Simulation summary

fluorinated wurtzite ZnO(10-10), with 11.9 F per nm², surface F atom (bonded to 3 Zn; 1.2 Å below the adsorbate-free surface's top heavy atom; one of 2 alike) beside reacted HBr (split into Br (on Zn) and H (on O)), coverage 0.75 per nm² by PBEsol ΔSCF on r2SCAN+rVV10 geometries (remark: its lab check passed, but had no case like this; the surface is metastable, as it has a lower form; other products may be lower) => F 1s core-level binding energy (CLBE, from the surface's pre-adsorption vacuum level, aligned to one measured peak) 691.18 eV
HfO2 (amorphous, 6.7 surface F per nm²), surface F atom (bonded to Hf; 1.8 Å below the adsorbate-free surface's top heavy atom) beside intact adsorbed ZnEt2, adsorbed at a surface density of 0.84 × 10¹⁴ per cm² by PBEsol ΔSCF on r2SCAN+rVV10 geometries (remark: its lab check passed, but had no case like this; one small patch, and a learned potential made the glass; the surface is metastable, as it has a lower form; a bond of the surface opens) => F 1s core-level binding energy (CLBE, from the surface's pre-adsorption vacuum level, aligned to one measured peak) 690.21 eV
F-terminated Si(111) (one F per top-layer Si atom), surface F atom (bonded to Al of the adsorbate; level with the adsorbate-free surface's top heavy atom) beside reacted AlMe2Cl (turned into C2H6AlClF (with F from the slab, on Si)), adsorbed at a surface density of 0.87 × 10¹⁴ per cm² by HSE06 ΔSCF on r2SCAN+rVV10 geometries (remark: its lab check passed, but had no case like this; an idealized termination; other products may be lower) => F 1s core-level binding energy (CLBE, from the surface's pre-adsorption vacuum level, aligned to one measured peak) 690.76 eV